{"compound": "Li8Th3HfTe12", "space_group": "C2", "system": "(100) surface", "method": "r²SCAN", "surface energy per unit area [J m⁻²]": 0.60}
{"compound": "N2 Na1 Re1", "space_group": "R3m, rhombohedral", "method": "r²SCAN", "ρ [g cm⁻³]": 9.39, "signed distance to the hull of all other phases (positive above) [meV/atom]": 11, "cohesive energy E_c [eV per atom]": 5.00}
{"compound": "B1 O6 Sb3", "space_group": "P1̄, triclinic", "method": "r²SCAN", "average volume per atom [Å³ per atom]": 16.5}
{"compound": "Cu2CdSnTe3S", "space_group": "Cm", "method": "HSE06", "theoretical band gap [eV]": 0.73}
{"compound": "KTlTiO3", "space_group": "Pbcm", "method": "the study of doping limits (r2SCAN, against HSE06's band edges)", "n-type doping limit below the conduction band minimum [eV]": 1.36}
{"compound": "F6 Nb1 O2 V1 (010)", "space_group": "Cm, monoclinic", "method": "r2SCAN+rVV10", "VBM depth below vacuum (semi-local functional) [eV]": 9.96, "EA (semi-local DFT) [eV]": 7.06}
{"compound": "orthorhombic GeS", "space_group": "Pnma", "method": "r²SCAN", "ΔE_f [eV per atom]": -0.25, "expt.": "formation enthalpy -69 kJ/mol (298 K)"}
{"compound": "Al1 Cs1 In2 K2 Se6", "space_group": "I4cm, tetragonal", "method": "r2SCAN+rVV10", "bulk elastic modulus [GPa]": 26}